Calculated properties

compound, symmetry, system, theory, result
Co6Fe5Mn, Immm, -, PBEsol+DMFT, largest screened d-shell local moment in the paramagnetic phase 3.375 μB; maximum instantaneous local moment of a d shell 3.575 μB
W2MoVO8, Cmm2, "(010) surface, 10.2 Å film", PBEsol+DMFT, largest screened d-shell local moment in the paramagnetic phase 2.086 μB; maximum instantaneous local moment of a d shell 2.483 μB
CoFe3Ta2, -, "slab model of the (10-10) surface, film thickness ~12 Å, plane indexed on the ordered lattice, Mo replacing the outermost Fe atoms", PBEsol+DMFT, largest screened d-shell local moment in the paramagnetic phase 0.951 μB; maximum instantaneous local moment of a d shell 2.038 μB; quasiparticle mass enhancement 1.807
InCuSiTe4, I-4, "Mn_Cu defect, substituted fraction x = 1/5", PBEsol+DMFT, largest screened d-shell local moment in the paramagnetic phase 4.782 μB; maximum instantaneous local moment of a d shell 4.807 μB